Simulation summary

When near-interfacial V_O defect with one H atom added, a-HfO2 on a-Al2O3 (1.9 Å into the amorphous Al2O3 from interface 1) is calculated with HSE06 (remark: one site in one model; a lower structure may be missing; the passivant doesn't stay bonded at the defect; binding against interstitial H probably comes from the glass's unlike sites, not an attraction; not checked against measurements), the Eb (positive if bound) vs. interstitial H 4.6 Å into amorphous Al2O3, EF at mid-gap of amorphous HfO2 is 0.35 eV.
We ran r2SCAN on V_O with extra H near the Al2O3-on-4H-SiC(0001) interface (0.8 Å into the amorphous Al2O3 from interface 1, the Si face, (0001), of 4H-SiC against Al2O3) (remark: one site in one model; includes a wider rearrangement of the stack; involves a charge that breaks a bond of the interface's own; not checked against measurements) and found that its binding energy (positive if bound) relative to interstitial H 4.6 Å into the amorphous Al2O3 (Fermi level at mid-gap of 4H-SiC) is -0.35 eV and its binding energy (positive if bound) relative to interstitial H 4.6 Å into the amorphous Al2O3 (Fermi level at the CBM of 4H-SiC) is -2.64 eV.